Calculated properties

r²SCAN run on Rb2LaNb2O7Cl (space group P4/mmm) finished: magnetic moment per atom = 0.00 μB per atom
r2SCAN+rVV10 run on ordered AgBr0.5Cl0.5 (space group P4/mmm) finished: magnetic moment per atom = 0.00 μB per atom
r2SCAN+rVV10 run on Cs2SnAs2S6 (space group P-3m1) finished: magnetic moment per atom = 0.00 μB per atom
PBE run on K2BaTiSe4 (space group Fddd) finished: magnetic moment per atom = 0.00 μB per atom
PBEsol run on Lu3CuSiS7 (space group P63) finished: magnetic moment per atom = 0.00 μB per atom
r2SCAN+rVV10 run on TlReO4 (space group I41/a) finished: magnetic moment per atom = 0.00 μB per atom
r²SCAN run on Li2Pd (space group P63/mmc) finished: magnetic moment per atom = 0.00 μB per atom
HSE06+D3 run on NaBiO2 (space group Pm) finished: magnetic moment per atom = 0.00 μB per atom